According to r²SCAN+rVV10, ordered InBr0.2Cl0.8 (#87) has an energy offset between the first and second valence bands of 0.88 eV. According to r²SCAN, Ca2CN2Cl2 (#12) has an energy offset between the first and second valence bands of 0.02 eV. At the r²SCAN level, NaLiZnP2O7 (C2221) shows an energy offset between the first and second valence bands of 0.01 eV. According to r²SCAN, InMg2SbN4 (#31) has an energy offset between the first and second valence bands of 0.00 eV. At the r²SCAN+rVV10 level, K2Na2TeS (P4mm) shows an energy offset between the first and second valence bands of 0.00 eV. At the r²SCAN level, RhSbAs (#14) shows an energy offset between the first and second valence bands of 0.00 eV. At the r²SCAN+rVV10 level, (NH3OH)C3H2O2N9 (#1) shows an energy offset between the first and second valence bands of 0.88 eV. At the r²SCAN+rVV10 level, C26H26Br2N4O2 (#2) shows an energy offset between the first and second valence bands of 0.21 eV. At the r²SCAN level, ZnNaKP2O7 (#14) shows an energy offset between the first and second valence bands of 0.00 eV. According to r²SCAN+rVV10, Bi4Ba8OF2 (#139) has an energy offset between the first and second valence bands of 0.00 eV. At the r²SCAN+rVV10 level, Ba4GeP4 (P-43n) shows an energy offset between the first and second valence bands of 0.00 eV. According to r²SCAN, Mg2TiO4 (magnesium orthotitanate) (#5) has an energy offset between the first and second valence bands of 0.00 eV. According to r²SCAN+rVV10, BeCs2Br4 (#11) has an energy offset between the first and second valence bands of 0.01 eV. At the r²SCAN level, NaLuS2 (sodium lutetium sulfide) (#166) shows an energy offset between the first and second valence bands of 0.00 eV. According to r²SCAN+rVV10, C18H14Cl2N2Zn (#2) has an energy offset between the first and second valence bands of 0.00 eV. At the r²SCAN level, BaNaB9O15 (#161) shows an energy offset between the first and second valence bands of 0.00 eV. At the r²SCAN level, InBi2TlO6 (#146) shows an energy offset between the first and second valence bands of 0.04 eV. At the r²SCAN+rVV10 level, PbBrCl (Pnma) shows an energy offset between the first and second valence bands of 0.00 eV. At the r²SCAN+U level, PtNiLi4O6 (#5) shows an energy offset between the first and second valence bands of 0.36 eV. According to r²SCAN+rVV10, ordered Rb0.75K0.25Br (#65) has an energy offset between the first and second valence bands of 0.00 eV. At the r²SCAN level, ReCaO3 (#44) shows an energy offset between the first and second valence bands of 0.13 eV. At the r²SCAN level, KHF2 (potassium hydrogen fluoride) (#166) shows an energy offset between the first and second valence bands of 0.00 eV. At the r²SCAN level, BeO (beryllia) (#176) shows an energy offset between the first and second valence bands of 0.03 eV. At the r²SCAN level, AgLaAsF (#129) shows an energy offset between the first and second valence bands of 0.00 eV. According to r²SCAN, VRb2O2F3 (#62) has an energy offset between the first and second valence bands of 0.00 eV. According to r²SCAN+rVV10, LuAgTe2 (P-3m1) has an energy offset between the first and second valence bands of 0.00 eV. At the r²SCAN level, YTaCo2Sb2 (Pmn21) shows an energy offset between the first and second valence bands of 0.00 eV. According to r²SCAN+rVV10, C13H11Cl2NO4 (P-1) has an energy offset between the first and second valence bands of 0.07 eV. According to r²SCAN, ZrCu2Te2S (#12) has an energy offset between the first and second valence bands of 0.29 eV. At the r²SCAN level, K2SeO4 (Fddd) shows an energy offset between the first and second valence bands of 0.00 eV. According to r²SCAN+rVV10, RbGeI3 (rubidium germanium iodide) (#221) has an energy offset between the first and second valence bands of 1.32 eV. According to r²SCAN, K2AgH3 (Cmce) has an energy offset between the first and second valence bands of 0.00 eV.